crystal & symmetry & case & method & remark & result \\
\hline
NaBa$_{3}$TaO$_{6}$ & No. 167 & - & HSE06 & - & calculated width of the largest electronic gap close to E$_{F}$ 4.954 eV; calculated energy gap between occupied and unoccupied states 4.954 eV \\
SrCuNiF$_{6}$ & No. 5 & - & MACE-MPA-0 (machine-learned potential) & - & modulus of rigidity (Hill average) 24.56 GPa; aggregate Young's modulus Y (VRH) 64.24 GPa; ν (Hill average) 0.308; longitudinal wave speed c$_{L}$ in a polycrystal 4.659 km s⁻¹; polycrystalline transverse sound velocity 2.456 km s⁻¹; Debye characteristic temperature from elastic data 333.9 K \\
SrCuGa$_{2}$Al & No. 119 & nickel-on-copper substitution, 1 in 5 & HSEsol & - & density of states within about 0.4 eV of the Fermi energy 0.339 states/eV per atom \\
Al$_{6}$Ge$_{5}$ & No. 167 & gallium-on-germanium substitution (6-fold site), 1 in 30 & MACE-MPA-0 (machine-learned potential) & - & substitutional energy 0.2 eV \\
LuAlO$_{3}$ perovskite & - & (001) facet, 7.6 Å film & r2SCAN & - & VBM depth below vacuum 6.4 eV \\
Ca$_{2}$AgGa$_{6}$Sn & No. 21 & barium-on-calcium substitution, 1 in 6 & PBEsol & - & unit-cell parameter a 6.179 angstrom; b-axis length 6.170 angstrom; unit-cell parameter c 10.95 angstrom; mean dopant-site bond length (CN = 16) 3.441 angstrom; relative change in mean atomic volume 1.833 % \\
InAl$_{3}$Te$_{2}$S$_{2}$ & No. 8 & - & HSE06+D3 & - & unit-cell parameter a 6.691 angstrom; b-axis length 3.865 angstrom; unit-cell parameter c 16.93 angstrom; mass per unit volume 3.906 g/cm3; average nearest-neighbor distance ⟨d$_{NN}$⟩ 2.523 angstrom; Al–neighbour distance averaged over the 4 closest atoms 2.502 angstrom \\
GeSi$_{3}$ & No. 25 & antimony-on-germanium substitution, 1 in 8 & vdW-DF3-opt1 & - & calculated energy gap between occupied and unoccupied states 0.000 eV \\
Ti$_{4}$NiGe$_{3}$ & No. 140 & - & PET-OMat-S (machine-learned potential) & - & lowest zone-center optical phonon frequency (negative if imaginary) 96.12 cm^-1 \\
Li$_{6}$BiSb & No. 12 & - & PBEsol & - & E$_{f}$ -0.6 eV atom⁻¹ \\
Ca$_{2}$Zn$_{3}$Al & No. 194 & gold-on-zinc substitution, 1 in 18 & r2SCAN-L & - & density of states within about 0.4 eV of the Fermi energy 0.397 states/eV per atom \\
Pt2Se3 & C2/m & neutral Se vacancy (site 2 of 3), 30-atom cell, Se-rich & r2SCAN-L & doubtful: it includes the strain energy of another functional's geometry & E$_{f}$ 1.7 eV \\
KGeF$_{2}$I & No. 11 & - & HSE06 & - & calculated energy gap 2.6 eV \\
SrAg$_{2}$S$_{2}$ & No. 164 & - & r2SCAN & - & electron effective mass 0.20 m_0 \\
K$_{2}$NaFeO$_{3}$ & No. 67 & fluorine-on-oxygen substitution (next to 1 Fe), 1 in 12 & optB88-vdW & doubtful: it includes the strain energy of another functional's geometry & substitutional energy -1.0 eV \\
MgAcGeBr & C2/m & - & rev-vdW-DF2 & - & cell volume per atom 31 Å³/atom \\
Cd$_{5}$HgO$_{6}$ & No. 12 & (010) facet, 15.0 Å film & LDA & doubtful: it includes the strain energy of another functional's geometry & γ$_{surf}$ 1.5 J m⁻² \\
Pd$_{2}$Ni$_{6}$N & No. 225 & (111) facet, 16.9 Å film & LDA & - & work function φ 5.5 eV \\
NbO & - & thin film exposing the (110) face, about 10 Å thick, with W for the outermost Nb & PBEsol & - & density of states within about 0.2 eV of the Fermi energy 0.622 states/eV per atom \\
InAl$_{2}$As$_{3}$ & No. 1 & carbon-on-arsenic substitution (site 6 of 6), 1 in 12 & HSE06 & doubtful: it includes the strain energy of another functional's geometry & substitutional energy 3.3 eV \\
Ba2HfO4 & I4/mmm & (001) surface, 20.0 Å film & rVV10 & - & calculated energy gap 2.6 eV \\
PtTa2Te6 & C2/m & - & PET-OMat-S (machine-learned potential) & doubtful: it includes the strain energy of another functional's geometry & E$_{f}$ -0.3 eV atom⁻¹ \\
K$_{2}$Hg$_{2}$AsSb & No. 156 & (11$\bar{2}$0) facet, 9.3 Å film & HSE06 & - & electron affinity χ 2.8 eV \\
Ti$_{4}$InC$_{2}$P & No. 187 & (11$\bar{2}$0) facet, 7.8 Å film & LDA & - & calculated energy gap 0.0 eV \\
Ni$_{2}$As & No. 225 & iron-on-nickel substitution, 1 in 16 & PBEsol & - & substitutional energy 0.2 eV \\
Pt$_{2}$AgTe$_{3}$ & No. 164 & neutral tellurium self-interstitial, 36-atom cell & r2SCAN & doubtful: a label or description may not fit the structure that was computed & density of states within about 0.4 eV of the Fermi energy 0.256 states/eV per atom \\
HfTa2N & P4/nmm & Zr substituting for Hf, 1 in 8 & BEEF-vdW & - & density of states within about 0.4 eV of the Fermi energy 0.682 states/eV per atom \\
β-MoSi$_{2}$ & No. 180 & platinum-on-silicon substitution, 1 in 18 & r2SCAN & - & unit-cell parameter a 4.649 angstrom; unit-cell parameter c 6.512 angstrom; mean dopant-site bond length (CN = 10) 2.635 angstrom; relative change in mean atomic volume 1.791 % \\
HfPd3 & R-3m & (0001) surface, 18.3 Å film & r2SCAN+D3(BJ) & doubtful & work function φ 4.8 eV \\
Ir$_{4}$CuGa$_{3}$ & No. 139 & (100) facet, 6.4 Å film & r2SCAN & - & average nearest-neighbor distance ⟨d$_{NN}$⟩ 2.539 angstrom; slab thickness d between the centres of the outermost atoms 4.581 angstrom; shortest interatomic distance d$_{min}$ 2.480 angstrom \\
Nb$_{5}$Ge$_{2}$Sb & No. 140 & neutral antimony on the niobium site (11-fold site), 32-atom cell, from the pure elements & r2SCAN+SOC & doubtful: it includes the strain energy of another functional's geometry & E$_{f}$ 2.6 eV \\
BaMgLaBiO$_{5}$ & No. 44 & - & r2SCAN & - & E$_{f}$ -2.7 eV atom⁻¹ \\